Calculated properties

When orthorhombic PbVCSn in Pmm2 is calculated with DFT-LDA, the energy of formation is 0.7 eV/atom. When orthorhombic sodium lithium sulfide (Na5LiS6) in Amm2 (biaxially strained by +1.6% in the (010) plane) is calculated with DFT (PBEsol), the volume is 21 Å³/atom.